Computed values

formula; case; theory; remark; ¹⁷O QCC (C_Q) [MHz]
InGaZnO₄ quenched into the amorphous state at 270 K ps⁻¹; O atom (bonded to 2 In, 1 Ga and 1 Zn at 1.83 to 2.27 Å), pristine structure from quench run 6; r2SCAN with semicore states; "such values missed their lab check; a learned potential made the glass"; -1.55